Simulation summary

Calculations on Mg3ZnSi2O8 in Cm with r2SCAN+D4 yield a CBM effective mass of 0.41 m_0. Calculations on CdMg2S2Se in R3m (pressurized to 4 GPa) with GW (G0W0 from r2SCAN) yield a calculated energy gap of 3.16 eV. Calculations on W2Se3Te in P3m1 (ε_biax = -1.5% in the (0001) plane) with M06-SX yield a calculated energy gap of 1.57 eV. Calculations on InSiTe3 in P-31m (+2.4% biaxial strain in the (0001) plane) with LDA yield a lowest optical-branch frequency at the BZ center (negative for an imaginary mode) of 24.16 cm-1. With HISS, we obtain for Pd5Pt3Si4 in I-42m a volume per atom of 15.1 A^3/atom. Calculations on Co2FeZn in P4/mmm with PET-OMat-S (machine-learned potential) yield a volume per atom of 11.6 A^3/atom. Calculations on Ca3SbBr3 in Pm-3m with GW (G0W0 from HSE06) yield a calculated energy gap of 3.65 eV. With mTASK, we obtain for Nb2Au in I4/mcm a near-Fermi-level density of states (DOS, window half-width ≈ 0.2 eV) of 0.803 states/eV per atom. With HSE, we obtain for CaMg2As2 in P-3m1 a calculated lowest direct band-gap energy E_dir of 2.433 eV. With LDA, we obtain for RuCoAl in Cmcm a magnetization M of 0.51 Bohr magnetons per atom. Calculations on CsKPdC2 in P3m1 with DSH yield a calculated energy gap of 3.40 eV. Calculations on V2S5 in P21/m (+0.5% biaxial strain in the (001) plane) with rVV10 yield a strain energy of 0.255 meV/atom and an average in-plane stress (σxx + σyy)/2 (tensile > 0) of 0.428 GPa. With N12, we obtain for SrPbP in P4/nmm a volume per atom of 29.3 A^3/atom. Calculations on CsRb3H4Po4 in Imm2 with WC (remark: doubtful: it includes the strain energy of another functional's geometry) yield an excess enthalpy over a mechanical mixture of Amm2 RbHPo and Amm2 CsHPo of 2.011 meV/atom. Calculations on Ir2GaAl in P4/mmm with optB88-vdW (remark: without LO-TO splitting) yield an ω_max(Γ) of 350 cm-1. As measured, CdSe (wurtzite, P63mc) has a zone-centre TO phonon of 166 cm⁻¹ (single crystal, A1). Calculations on rock-salt cadmium(II) selenide with vdW-DF3-opt1 (remark: without LO-TO splitting) yield an ω_max(Γ) of 98 cm-1.